HSE06 predicts that substitutional Li (Li_C) in cubic diamond (C) (charge -2, spin 1/2, about C3v symmetry, nucleus: C with 4 C at 1.49 to 1.55 Å, 1.49 Å from the atom with the most spin, mean of 3 alike) has a ¹³C hyperfine A-tensor eigenvalue closest to zero of -11.9 MHz, a ¹³C hyperfine tensor eigenvalue with the second-largest absolute value of -15.7 MHz, a principal ¹³C hyperfine coupling constant of largest magnitude of -16.4 MHz and a core spin-polarisation contribution to the ¹³C Fermi contact term of 1.54 MHz.

HSE06 gives Mg on Si's site next to P on C's site in 4H-SiC (P63mc) (4H polytype, charge +2, spin 3/2, on the quasi-cubic site of C and the quasi-cubic site of Si, about C3v symmetry, nucleus: C with 4 Si at 1.93 to 1.97 Å and 1 Mg at 2.36 Å, 3.15 Å from the atom with the most spin) a ¹³C hyperfine A-tensor eigenvalue closest to zero of 8.38 MHz, a ¹³C hyperfine tensor eigenvalue with the second-largest absolute value of 10.2 MHz, a principal ¹³C hyperfine coupling constant of largest magnitude of 10.2 MHz and a core spin-polarisation contribution to the ¹³C Fermi contact term of -2.19 MHz.